1. SiO2(101) (α-cristobalite, single SiOH: 4.9 nm⁻²), C atom (in C2H5OSb; bonded to 3 H and C) of the adsorbed product of the step O-Sb(OEt)2* + H → O-Sb(OEt)* + EtOH (earlier: Sb(OEt)3 binds at O-H and loses OEt as EtOH), coverage 0.61 × 10¹⁴ cm⁻²: r2SCAN ΔSCF on r2SCAN+rVV10 geometries (remark: not checked against measurements; the product may have lower forms) initial-state part of the C 1s shift (relative to C bonded to 3 H and C in gaseous Sb(OEt)3) 0.26 eV
2. clean m-HfO2(-111), C atom (bonded to O and Co, and to O of the surface) of intact adsorbed dicobalt hexacarbonyl tert-butylacetylene, coverage 0.76 × 10¹⁴ cm⁻²: r2SCAN ΔSCF on r2SCAN+rVV10 geometries (remark: not checked against measurements; at best metastable, as a reacted form is lower) initial-state part of the C 1s shift (relative to C bonded to O and Co in gaseous CCTBA, a mean over 6 such atoms) 0.35 eV